Computed values

According to r²SCAN, YNi2B2C (I4/mmm) has an average atomic basin volume of yttrium from Bader analysis of 13.2 Å^3, an average atomic basin volume of nickel from Bader analysis of 12.0 Å^3, an average atomic basin volume of boron from Bader analysis of 6.6 Å^3 and an average atomic basin volume of carbon from Bader analysis of 14.2 Å^3.

At the r²SCAN level, ScPd3Au2 (#65) shows a real part of the dielectric function at 633 nm of 4.1 and an absorptive part ε2 of the complex permittivity for 633 nm light of 20.

According to r²SCAN, LiAg3Np2S6 (#12) has an occupied S 3p band centre relative to the VBM of -2.82 eV.

According to r²SCAN, UPd5Al2 (#139) has an average atomic basin volume of uranium from Bader analysis of 18.9 Å^3, an average atomic basin volume of palladium from Bader analysis of 19.6 Å^3 and an average atomic basin volume of aluminum from Bader analysis of 6.0 Å^3.